First-principles data

r2SCAN run on Hf2Pd (space group I4/mmm) finished: density of electronic states g(E) within roughly 0.2 eV on either side of the Fermi level = 0.579 states/eV per atom, mean Fermi speed = 5.012 10⁵ m/s
PBEsol run on ZrSi₇C₈ (space group P3m1) finished: volumetric mass density = 3.612 g/cm3, mean NN distance = 1.910 Å, lattice constant a = 3.128 Å, lattice constant c = 20.83 Å, average Zr-site bond length (4 nearest neighbors) = 2.114 Å